Simulation summary

C$_{12}$H$_{18}$ClNO$_{2}$ [P2$_{1}$] / r²SCAN+rVV10 / ΔH$_{f}$ -0.27 eV per atom
Sr$_{3}$Ca$_{2}$(PO$_{4}$)$_{3}$F [P1] / HSE06 / computed smallest direct gap 7.26 eV / computed fundamental gap including spin–orbit effects 7.25 eV
Y6MgZn2 [Immm] / r²SCAN / imaginary part of the dielectric constant due to interband transitions at 3 eV 8.5 / imaginary part of the dielectric constant due to interband transitions at 5 eV 4.7
LaBr$_{3}$ [Cmcm] / r²SCAN+rVV10 / V$_{zz}$ at the La nucleus -6.53 ×10²¹ V/m² / asymmetry parameter η of the La EFG tensor 0.58 / absolute value of eQV_zz/h at the lanthanum nucleus 32.5 MHz / La NQR frequency ν$_{NQR}$ (highest line) 6.72 MHz
TiTaCo$_{2}$ [Fm-3m] / r²SCAN / mean atomic volume 13.9 Å3/atom
RbBiSeS [R3m] / r²SCAN+rVV10 / average Bader volume per Rb atom 28.0 Å3 / average Bader volume per Bi atom 23.2 Å3 / average Bader volume per Se atom 36.2 Å3 / average Bader volume per S atom 32.4 Å3
Ni6PdPt5 [Immm] / r²SCAN / orbital-resolved DOS at E$_{F}$ for Ni 3d (eV⁻¹ per Ni atom) 1.38 / orbital-resolved DOS at E$_{F}$ for Pd 4d (eV⁻¹ per Pd atom) 0.51 / orbital-resolved DOS at E$_{F}$ for Pt 5d (eV⁻¹ per Pt atom) 0.54
Mg$_{4}$Au$_{5}$Sn [P4/mmm] / r²SCAN / L* (CIELAB colour) 94 / color coordinate a* -1 / b* value 2 / C*$_{ab}$ 2